| crystal | system | theory | remark | effective coordination number of K | mean bond length of K [Å] | effective coordination number of Hf | mean bond length of Hf [Å] | effective coordination number of O | mean bond length of O [Å] |
|---|---|---|---|---|---|---|---|---|---|
| polar orthorhombic (Pca21) HfO2 with K on 6.25% of the cation sites and compensating vacancies on 4.69% of the O sites | stress-free, one quasi-random Hf30K2O61 cell | r2SCAN+rVV10 | the polar phase is strongly distorted | 7.1 | 2.609 | 6.4 | 2.121 | 3.2 | 2.122 |